DFT results

At the r2SCAN+rVV10//rev-vdW-DF2 level, the elementary step H2O(ads) + Br(ads) → HBr(ads) + OH(ads) on the Si-terminated (110) surface of Mo5Si3 (remark: the same calculation in rev-vdW-DF2 missed its lab check; the path's real top is probably higher; only an estimate, as no saddle converged) shows an activation barrier with respect to the separately adsorbed reactants of 1.06 eV.
According to r2SCAN, an O atom (bonded to 3 In; 2.95 Å from the defect) at an O vacancy with one H 2.5 Å away (charge -1; as H on metal; the missing O was bonded to 4 In; the metals nearest to the vacant site are In at 1.9 Å, In at 2.0 Å, In at 2.5 Å, In at 2.7 Å and Ga at 3.6 Å) in amorphous InGaZnO4 of low density (5.53 g/cm³) (remark: not checked against measurements; a learned potential made the glass; metals trap two of the electrons, and in HSE06 such forms are almost never as stable as charge +1; includes a lasting rearrangement of the glass; without the cell's charged background, about 0.2 eV higher per unit of positive charge; with the core hole its sign may differ) has a ΔEB(O 1s, initial state) with respect to the pristine-film O average of -0.84 eV and an O 1s BE shift (initial state only, same atom, defective minus pristine) of -0.55 eV.
At the rev-vdW-DF2 level, the band of the C-O stretch of O bonded to C and W (one mode per cell) at the reacting site after the step Mo(CO)6 → Mo(CO)5* + CO* on clean W(110) (1.1 nm² cell) (remark: not checked against measurements; the product may have lower forms) shows an infrared intensity per cell for polarization perpendicular to the surface of 4.0 km/mol.
At the rev-vdW-DF2 level, the step cyclo[CH(SiI3)CHCHCHCH]* → (C5H5)* + SiI3* on Si/Ti-terminated C54-TiSi2(131) (axes a < b < c) (remark: this method missed its lab check; it probably has a faster way to split) shows an energy barrier for the surface reaction from the adsorbed initial state of 0.10 eV and an apparent activation energy relative to the gas-phase reactant of -2.29 eV.
At the DD-RSH-CAM level, a tantalum atom occupying a hafnium lattice site in ordered Hf0.5Zr0.5O2 (Cmmm) (remark: spin-orbit coupling matters here, and is left out; less sure for a partly filled d or f shell; the carriers may be the host's own; a charge may not be stable; this method missed its lab check) shows a transition level ε(-/0) measured down from the CBM of 0.64 eV and a transition level ε(3-/-) measured down from the CBM of 0.44 eV.
At the r2SCAN + T-matrix level, Li on Si's site in diamond cubic Si (Fd-3m) (charge -1, 2 unpaired electrons) (remark: not checked against measurements; leaves out scattering by the defect's spin or reorientation; rough, as its electronic state depends on the k-points; rough, as an atom is too loosely held to be harmonic) shows a lowest resonance frequency of phonon scattering from scattering phase shifts, sharp and broad resonances alike of 1.2 THz.
At the r2SCAN level, P on Rh's site at the coherent twin boundary on (111) in Rh (Fm-3m) shows a Bader charge of P at the site nearest the fault plane of -0.09 e, a phosphorus Bader net charge away from the fault (bulk-like site) of -0.08 e and a ΔV_rel at a site remote from the fault plane of -1.4 Å^3.
According to r2SCAN-D4/SMD//B3LYP-D4, Si–Ge bond cleavage in SiH3-GeH3 (SiGe cluster model) by OH⁻ and N(CH3)4⁺ in aqueous solution (3 further explicit waters, etchant at 1 mol/L, its parts already together, associative path) (remark: this method missed its lab check; no saddle was found, so a constrained structure stands in for it; in ωB97M-V/SMD it lies below a neighboring minimum, so is no barrier from that side) has a ΔG_TS2 relative to the free reactants (Si-Ge breaking, T = 25 °C) of 26.0 kJ/mol.